Simulation summary

Calculations on Pb2NbTiO6 [P4mm] with MACE-MPA-0 (machine-learned potential) yield a ΔEf of -2.27 eV/atom.